Computed values

compound	space group	case	theory	result
La2Zn3Al6	P-62m	(10-10) surface, 6.7 Å film	HSE06	theoretical E_gap 0.00 eV
Y3Ag2Al	P-3m1	(10-10) surface, 13.1 Å film	r2SCAN+SOC	surface energy 1.18 J m-2